Simulation summary

Compound & Symmetry & System & Method & Remark & Result \\
\hline
hexagonal Ni₃N & - & - & SOGGA & - & density of states within about 0.4 eV of the Fermi level 0.699 states/eV per atom \\
TiNbSi₄(100) surface & C2/m, no. 12 & 13.6 Å thick layer & DFT (LDA) & - & density of states within about 0.2 eV of the Fermi level 0.584 states/eV per atom \\
Hf₃Si₂ & P4/mbm, no. 127 & - & DFT-PBEsol & - & density of states within about 0.4 eV of the Fermi level 0.663 states/eV per atom \\
Ca₅Ir₃O₁₂ & P-62m, no. 189 & Mn at the Ir position (Mn_Ir), sublattice concentration 1/6 & vdW-DF-cx & doubtful: the cells may be in different spin or electronic states, so their differences needn't come from the stated change & density of states within about 0.4 eV of the Fermi level 0.477 states/eV per atom \\
TaVCrC₂ & R3m, no. 160 & - & hybrid DFT (HSE06) & - & computed band gap 0.0 eV \\
FeAlGe & I4mm, no. 107 & - & DFT-PBEsol & - & density of states within about 0.4 eV of the Fermi level 0.331 states/eV per atom; spin polarisation near the Fermi level 17.10 %; largest spin moment on one atom 1.123 μB \\
Sc2TeS & R3m & neutral S vacancy, 28-atom cell, from the pure elements & DFT (r2SCAN) & - & defect formation energy 5.0 eV \\
chalcopyrite ZnSnN₂(110) surface & I-42d, no. 122 & 10.0 Å thick layer & AM05 & - & electron affinity 4.6 eV \\
Ca₂PtAu(010) surface & Amm2, no. 38 & 3.9 Å thick layer & DFT (r2SCAN) & - & work function 2.6 eV \\
Rh4Pt5Zn & P4/mmm & (101) surface, 8.1 Å film & HISS & - & work function 4.7 eV \\
Pt2In3 & P-3m1 & (0001) surface, 11.1 Å film & DFT-PBEsol & - & surface energy 1.0 J/m² \\
Ag₃Cu₂ & P4/mmm, no. 123 & - & EAM (force field) & - & volume 15 Å³ per atom \\